ordered ZrTiGe0.5Si0.5 (P4mm) (-1% biaxial strain parallel to (001)) was studied in LDA (VWN), where its average DOS within approximately ±0.2 eV of the Fermi level equals 0.872 states/eV per atom.

Within LDA, Ag2IrCuAl2 (F222) (on the lattice of Ru2IrCuAl2) is found to have an average DOS within approximately ±0.2 eV of the Fermi level of 0.299 states/eV per atom.

SrCu4As2 (R-3m) was studied in LDA, where its average DOS within approximately ±0.2 eV of the Fermi level equals 0.244 states/eV per atom.

VCo (Pm-3m) was studied in WC+SOC, where its average DOS within approximately ±0.2 eV of the Fermi level equals 1.064 states/eV per atom, its mean magnitude of the group velocity on the Fermi surface equals 2.491 10⁵ m/s and its largest local magnetic moment (spin contribution) equals 1.224 μB.

In4NAs3 (P3m1) (at the lattice parameters of In4NP3) was studied in r2SCAN, where its average DOS within approximately ±0.2 eV of the Fermi level equals 0.064 states/eV per atom.

BaCdPb (P63/mmc) was studied in WC (remark: doubtful: it relaxed to a cell whose proportions differ from the given one's by over 8%), where its average DOS within approximately ±0.2 eV of the Fermi level equals 0.220 states/eV per atom.

SrPt2Zn3 (P6/mmm) was studied in r2SCAN+SOC, where its average DOS within approximately ±0.2 eV of the Fermi level equals 0.338 states/eV per atom.

MnCo (Pmma) was studied in HSE06, where its average DOS within approximately ±0.2 eV of the Fermi level equals 0.432 states/eV per atom and its mean magnitude of the group velocity on the Fermi surface equals 5.742 10⁵ m/s.